[r2SCAN and r2SCAN+rVV10] pharmacolite (CaHAsO₄·2H₂O): static relative permittivity = 6
[r2SCAN+U+rVV10] Mn(BF4)2 (C2/m) (remark: has imaginary modes; without LO-TO splitting): maximum zone-center phonon frequency (no LO-TO splitting) = 1183 cm⁻¹
[r²SCAN] magnesium orthostannate (Mg₂SnO₄) (P4₁22) (remark: signs depend on the cell's orientation): lattice-mediated part of the Pockels coefficient r41 = 0.04 pm/V
[r²SCAN] CdZnO₂ (Pmn2₁), at a temperature of 300 K: third-order force as a percentage of the second-order force for classical thermal displacements = 23, % of heat-carrying phonon scattering from 4ph processes = 13, percentage of κ_lat carried by phonon coherences = 1